First-principles data

Formula & Space group & System & Theory & Remark & Result \\
\hline
NiRu2W & P4/mmm & +2% strain along [001], no Poisson relaxation & PBEsol+DMFT & - & calculated band-gap energy 0.00 eV \\
Ru2YbP2 & I4/mmm & - & WC & - & calculated band-gap energy 0.00 eV \\
Pb7CdTe8 & Pmmm & - & PBEsol & - & heat of formation -0.35 eV per atom \\
CaLa2Zn & P4/mmm & +0.8% biaxial strain in the (100) plane & HSE06 & - & calculated band-gap energy 0.00 eV \\
Cu2BeBrCl3 & Cm & - & PBEsol & - & calculated min. direct gap 2.088 eV \\
Cs2HgSiSe4 & I-4 & - & r2SCAN & - & electron effective mass m* 0.44 m₀ \\
BiMgAsO4 & Cm & - & r²SCAN+D3(BJ)-ATM & - & electron effective mass m* 0.51 m₀ \\
RbCsAg3AuP2 & Cm & - & r2SCAN & - & hole effective mass (harmonic mean over directions) 0.370 m₀; highest Γ-point phonon frequency of the simulation cell 416.0 cm⁻¹; ΔH_mix relative to RbCsAu4P2 (I-4m2) and RbCsAg4P2 (I-4m2) -2.775 meV per atom \\
Al3Ga2P2N3 & R3m & - & r²SCAN+SOC & - & N(E) within ~0.2 eV of EF 0.059 states/eV per atom \\
ZnLiNO4 & I-4 & - & PBEsol & without LO-TO splitting & highest Γ-point phonon frequency 912 cm⁻¹ \\
Ga3Al2P2Sb3 & R3m & - & PET-OMat-S (machine-learned potential) & - & average volume per atom 26.0 Å^3/atom \\
Nb3Ta2HfN6 & P-6m2 & - & HSE06 & - & N(E) within ~0.4 eV of EF 0.140 states/eV per atom \\
VKCl6 & R-3 & keeping the RbVCl6 lattice & PBEsol & without LO-TO splitting & highest Γ-point phonon frequency 341 cm⁻¹ \\
Au4MnZr & C2/m & - & optPBE-vdW & - & magnetization M 0.71 μB/atom \\
Cd2KBO3BrCl & R3 & - & Hartree-Fock & - & average volume per atom 27.3 Å^3/atom \\
Al2Mg3O6 & R3m & - & MACE-MPA-0+D3(BJ) (machine-learned potential) & - & lowest ω_opt(Γ) (< 0 if imaginary) 77.79 cm⁻¹ \\
InWHf2 & P4/mmm & - & PBEsol & - & N(E) within ~0.2 eV of EF 0.519 states/eV per atom; average vF 4.654 10⁵ m/s; Hill shear modulus 65.56 GPa; Hill Young's modulus EH 170.1 GPa; elastic constant C11 225.6 GPa; elastic constant C12 112.4 GPa \\
TiNb5 & P-6m2 & - & r2SCAN & doubtful: the cell and its end members may not have kept one structure & mixing enthalpy (reference states: Ti and Nb, both in space group P6/mmm) 12.01 meV per atom \\
MgZn3STe3 & R3m & on the lattice of CdZn3STe3 & r²SCAN+D3(BJ)-ATM & - & low-frequency dielectric constant 9.7 \\
As4Se5 & P21/m & on the lattice of As4S5 & HISS+SOC & - & calculated min. direct gap 1.773 eV \\
SnIn2SrO6 & R-3 & - & PBEsol & - & low-frequency dielectric constant 9.8 \\
NbVTa2 & Fm-3m & - & r²SCAN+SOC & - & average volume per atom 16.9 Å^3/atom \\
AlCu & Pm-3m & under biaxial strain of +0.8% in the (001) plane & PET-OMat-S (machine-learned potential) & - & strain-induced change in total energy -0.073 meV per atom; average in-plane stress (tensile positive) -0.126 GPa \\
InWTi2 & P4/mmm & - & PBEsol & without LO-TO splitting & highest Γ-point phonon frequency 285 cm⁻¹ \\